Computed values

With HSE06, we obtain for NpPt [Cmcm] a N(E) within ~0.2 eV of EF of 0.539 states/eV per atom, a near-EF spin polarization of 16.25 % and a maximum site-projected spin moment of 3.591 Bohr magnetons.
With optB86b-vdW, we obtain for a slab cut parallel to the (10-10) plane of AgCa2 (about 7 Å thick, with Mg for the outermost Ca) a N(E) within ~0.2 eV of EF of 0.737 states/eV per atom.
Calculations on the (10-10) surface of BaPdIn [P-62m] (6.7 Å film) with HISS (remark: doubtful) yield a N(E) within ~0.2 eV of EF of 0.474 states/eV per atom.
Calculations on the (10-10) surface plane of Bi2Mg6Rh [P-62m] (14.0 Å film) with PBEsol yield a N(E) within ~0.2 eV of EF of 0.249 states/eV per atom.